When a sulfur substitutional on oxygen (S_O) (6-fold site) in TaLi7O6 (R3) (1 of 24 replaced) is calculated with HSE06, the calculated widest gap near the Fermi level is 5.118 eV and the calculated gap between filled and empty levels is 5.118 eV. We ran r2SCAN on a mercury substitutional on aluminum (Hg_Al) in gamma-AlTi (P4/mmm) (1 of 16 replaced) and found that its density of states within about 0.4 eV of the Fermi level is 0.813 states/eV per atom. We ran PBEsol on a molybdenum substitutional on tungsten (Mo_W) in Pt2FeW (P4/mmm) (1 of 8 replaced) and found that its density of states within about 0.4 eV of the Fermi level is 0.695 states/eV per atom, its spin polarisation near the Fermi level is -29.04 %, its net spin moment of the cell is 26.46 μB and its largest spin moment on one atom is 2.962 μB. We ran HSE06 on a tungsten substitutional on ruthenium (W_Ru) in Ru2ZrBa3O9 (P63/mmc) (1 of 4 replaced) (remark: doubtful: the run may have ended in a false, metastable or unconverged electronic or spin state) and found that its substitution energy is -5.20 eV. When Pd5Zr3(110) (P4/mmm) (7.3 Å thick film) is calculated with r2SCAN, the mean distance to the nearest neighbour is 2.719 Å, the distance between the film's outermost nuclei is 4.843 Å and the shortest distance between two atoms is 2.663 Å. We ran r2SCAN on a neutral aluminum self-interstitial (Al_i) in Al2CaS2Se2 (Cccm) (supercell size: 56 atoms) (remark: doubtful) and found that its largest spin moment on one atom is 0.330 μB. When the (001) surface of CaRu4Sn6 (I-42m) (9.8 Å film) is calculated with r²SCAN+SOC, the density of states within about 0.2 eV of the Fermi level is 0.723 states/eV per atom. We ran PBEsol on NiAgSO4F (P-1) and found that its largest spin moment on one atom is 1.590 μB. We ran r2SCAN on a neutral Cu interstitial in Sr3Rh2Cu (R-3c) (24-atom cell) and found that its density of states within about 0.4 eV of the Fermi level is 0.551 states/eV per atom. When AlCa2GeAs(010) (P21/m) (12.7 Å thick film) is calculated with HSEsol, the ionization potential is 3.93 eV. We ran r2SCAN on a neutral vacant tantalum site (Va_Ta) (next to 2 As and 4 P) in MoTa3AsP3 (Amm2) (supercell size: 24 atoms) and found that its mean outward shift of the defect site's first shell of neighbours is -0.029 Å and its largest shift of a host atom is 0.087 Å. We ran r2SCAN on Ag2Sc6CdMg3 (I4mm) and found that its transverse speed of sound in a polycrystal is 2.914 km/s and its elastic Debye temperature is 345.4 K. When an arsenic substitutional on selenium (As_Se) (next to 4 Zn) in Zn2HgSeTe2 (P3m1) (1 of 6 replaced) is calculated with r²SCAN0, the calculated widest gap near the Fermi level is 1.113 eV and the calculated gap between filled and empty levels is 0.000 eV. When Hf3Cr2Mn7 (C2/m) is calculated with BEEF-vdW, the density of states within about 0.4 eV of the Fermi level is 1.249 states/eV per atom, the spin polarisation near the Fermi level is 13.91 % and the largest spin moment on one atom is 0.739 μB. We ran HSE06 on a hafnium substitutional on zirconium (Hf_Zr) in SnPt6Zr (P4/mmm) (1 of 4 replaced) and found that its substitution energy is -0.15 eV. We ran PBEsol on IrLa(10-10) (P63/mmc) (3.8 Å thick film) and found that its work function is 2.25 eV.